Computed values

| Formula | Symmetry | Theory | Average DOS within approximately ±0.4 eV of the Fermi level [states/eV per atom] |
|---|---|---|---|
| trigonal Ge1 S1 Se1 | P-3m1, trigonal | PBE+D3(BJ) | 0.204 |